We ran r2SCAN meta-GGA on HMgSbSr (space group #156) (temperature: 600, doping: 20) and found that its PF(best axis)/PF(polycrystal) for electron doping is 1.39.